DFT results

Q: What does r²SCAN+rVV10 give for NaSn6Ge24MoTe32 [Cm]?
A: The mean atomic volume is 28 Å³ per atom.

Q: What does r²SCAN+rVV10 give for CaLiSb [F-43m]?
A: The mean atomic volume is 24 Å³ per atom.

Q: What does PBEsol give for Al2Ti2N [P-3m1]?
A: The mean atomic volume is 14 Å³ per atom.

Q: What does r²SCAN give for KAg23GdAl7F48 [P1]?
A: The mean atomic volume is 13 Å³ per atom.

Task: estimate the r²SCAN+rVV10 result for ZrTiFeNiSb2 [R3m].
Answer: mean atomic volume 18 Å³ per atom

Q: What does r²SCAN give for TlPd3Fe [Cmmm]?
A: The mean atomic volume is 16 Å³ per atom.

Task: estimate the vdW-DF3-opt2 result for Ti2Al2S7 [P-3m1].
Answer: mean atomic volume 19 Å³ per atom

Task: estimate the r²SCAN result for W3Al2Li2TeO16 [P1].
Answer: mean atomic volume 10 Å³ per atom

Q: What does r²SCANh give for Sn8PbZn16Si7P32 [P-4]?
A: The mean atomic volume is 21 Å³ per atom.

Q: What does r²SCAN+rVV10 give for Ni2CsTe3 [R-3m]?
A: The mean atomic volume is 30 Å³ per atom.

Task: estimate the r²SCAN result for TlSc8Se3S9 [P-3m1].
Answer: mean atomic volume 25 Å³ per atom

Task: estimate the r²SCAN+rVV10 result for BiNaS2 [I41/amd].
Answer: mean atomic volume 23 Å³ per atom